Q: What does PBEsol+DMFT give for Cs2SrMnBr6 in P-3m1?
A: The largest long-lived d-shell local moment in the paramagnetic state is 4.872 μB and the largest unscreened (instantaneous) d-shell local moment is 4.885 μB.